Computed values

Compound & System & Theory & Remark & Lower limit of lg(r_TiN(100)/r_Si$_{3}$N$_{4}$) at 350 °C & Upper bound on log10(r_TiN(100)/r_Si$_{3}$N$_{4}$) at 350 °C \\
\hline
bare TiN(100) versus amorphous Si3N4 with 4.3 NH2 and 4.3 NH per nm² & initial uptake of bis(cyclopentadienyl)ruthenium after the inhibitor bis(dimethylamino)dimethylsilane (100 Pa; a layer with a one-molecule gap in each cell wherever it stays), precursor at 10 Pa & transition-state theory on optB88-vdW//r²SCAN+rVV10 (no better than guessing on published processes) & r2SCAN+rVV10 missed its lab check on sticking probabilities; first steps on ideal surfaces, not a film's selectivity; one patch of a glass that a learned potential made; the limits are for a further step that takes 1 s or no time; the slab has a lower form; this approach missed its lab check on selectivity; uptake on TiN(100) is rough & 7.7 & 10.7 \\